We ran ωB97M-V//r2SCAN+rVV10 on AsH3 adsorbed on bare InP(110) (coverage 0.68 per nm², intact) (remark: the same calculation in r2SCAN+rVV10 missed its lab check) and found that its adsorption energy (negative if bound) is -0.67 eV.